At the PBE+D3 level, C substituting for N in Na3N (P6/mmm) (1 in 8) (remark: doubtful: the cell isn't fully relaxed) shows a substitution energy of 3.6 eV.
According to GGA-PBEsol, a Cd-on-Al substitution (CdAl) in AlAsN2O (Cc, #9) (site fraction 1/6) has a substitution energy of 6.1 eV.
At the vdW-DF-cx level, Bi substituting for Se (next to 3 Mo) in MoWS3Se (P3m1) (1 in 6) (remark: doubtful: it includes the strain energy of another functional's geometry) shows a substitution energy of 2.1 eV.
According to GGA-PBE, a Ga-on-Si substitution (GaSi) (next to 2 Si and 2 Sn) in SnSi3 (P-4m2, #115) (site fraction 1/24) (remark: doubtful) has a substitution energy of 0.1 eV.
At the MACE-MPA-0+D3(BJ) (machine-learned potential) level, an As-on-S substitution (AsS) (3-fold site) in a sheet of Bi4S3Te3 (site fraction 1/6) shows a substitution energy of 1.2 eV.
According to GGA-PBEsol, an As-on-Si substitution (AsSi) (14-fold site) in TiTaSi4 (F222, #22) (site fraction 1/24) has a substitution energy of 0.5 eV.
At the revPBE+D3(BJ) level, a Sb-on-As substitution (SbAs) (site 4 of 6) in InGa2Al3As6 (P1, #1) (site fraction 1/12) (remark: doubtful: it includes the strain energy of another functional's geometry) shows a substitution energy of 0.6 eV.
According to GGA-PBEsol, an As-on-C substitution (AsC) in zinc blende silicon carbide (site fraction 1/27) has a substitution energy of 3.4 eV.